Calculated properties

We ran vdW-DF2 on calcium lutetium ruthenium oxide (Ca$_2$LuRuO$_6$) (space group P4/mmm, no. 123) (remark: doubtful: it includes the strain energy of another functional's geometry) and found that its ΔH$_f$ is -2.53 eV per atom.
When K$_4$Au$_2$PBi (space group Amm2, no. 38) is calculated with hybrid DFT (HSE06), the ΔH$_f$ is -0.48 eV per atom.
We ran hybrid DFT (HSE06) on Pd4NiAgIn6 (space group I4/mmm) and found that its ΔH$_f$ is -0.49 eV per atom.
We ran DFT (r2SCAN) on Mo$_2$TaSe$_2$Te$_4$ (space group P3m1, no. 156) (remark: doubtful: it includes the strain energy of another functional's geometry) and found that its ΔH$_f$ is -0.50 eV per atom.